First-principles data

Si0.5Ge0.5(100), with OH on each dimer's Si and H on its Ge, on alternate sides of the row, recoil ejection of GeH from the surface, kick along the outward normal to the group GeH as a whole, which has 2 Ge-Ge and 1 Ge-Si bonds to the surface and whose Ge lies 2.09 Å below the highest atom, 1.22 nm² cell at 0 K, one trajectory after a recoil of 8.068 eV, the departing fragment being the kicked atoms with any ligands that hung on them, less any that have broken away; r2SCAN molecular dynamics; perpendicular kinetic energy of the ejecting fragment, t = 138.87 fs: 0.91 eV; perpendicular kinetic energy of the ejecting fragment, t = 173.37 fs: 0.77 eV
W(110), with half a layer of O in threefold hollows (2×1), recoil ejection of WO from the surface, kick along the outward normal to the group WO as a whole with ligands that it shared with its neighbours, which has 10 W-W and 2 O-W bonds to the surface and whose W lies 1.20 Å below the highest atom, 1.13 nm² cell at 0 K, one trajectory after a recoil of 10.74 eV, the departing fragment being the kicked atoms with any ligands that hung on them, less any that have broken away; r2SCAN molecular dynamics; perpendicular kinetic energy of the ejecting fragment, t = 16.56 fs: 9.03 eV; perpendicular kinetic energy of the ejecting fragment, t = 34.41 fs: 6.76 eV; perpendicular kinetic energy of the ejecting fragment, t = 58.41 fs: 4.31 eV; perpendicular kinetic energy of the ejecting fragment, t = 82.41 fs: 3.46 eV; perpendicular kinetic energy of the ejecting fragment, t = 112.41 fs: 2.28 eV; perpendicular kinetic energy of the ejecting fragment, t = 151.41 fs: 1.43 eV
a-HfO2 with each replaced O exchanged for 2 Cl, 7.5 per nm², starting from the bare surface, recoil ejection of HfCl3 from the surface, outward normal recoil of the entire HfCl3 group, E = 4.456 eV (3 Hf-Cl bonds to the substrate, Hf depth 1.39 Å from the topmost atom), 1.19 nm² lateral cell, 0 K, 1 trajectory, ejected fragment = kicked atoms + ligands carried along − any that split off; r2SCAN molecular dynamics (remark: a learned potential made the glass); perpendicular kinetic energy of the ejecting fragment, t = 266.04 fs: 1.49 eV; perpendicular kinetic energy of the ejecting fragment, t = 317.03 fs: 1.18 eV; perpendicular kinetic energy of the ejecting fragment, t = 377.03 fs: 1.16 eV; perpendicular kinetic energy of the ejecting fragment, t = 437.03 fs: 0.90 eV; perpendicular kinetic energy of the ejecting fragment, t = 497.03 fs: 0.91 eV; perpendicular kinetic energy of the ejecting fragment, t = 560.03 fs: 1.02 eV
Ru(0001), with a full layer of H in fcc hollows, recoil ejection of RuH from the surface, single trajectory, E_recoil = 8.631 eV, whole-group kick of RuH (shared ligands counted) outward along the normal, 9 Ru-Ru + 2 Ru-H + 2 H-Ru anchoring bonds, Ru depth 1.04 Å below the highest atom, 1.01 nm² cell at 0 K, departing fragment = kicked atoms + attached ligands − anything broken off; r2SCAN molecular dynamics; perpendicular kinetic energy of the ejecting fragment, t = 13.99 fs: 7.43 eV; perpendicular kinetic energy of the ejecting fragment, t = 27.19 fs: 6.27 eV; perpendicular kinetic energy of the ejecting fragment, t = 42.59 fs: 5.17 eV; perpendicular kinetic energy of the ejecting fragment, t = 59.77 fs: 4.02 eV; perpendicular kinetic energy of the ejecting fragment, t = 79.57 fs: 2.57 eV; perpendicular kinetic energy of the ejecting fragment, t = 105.97 fs: 1.43 eV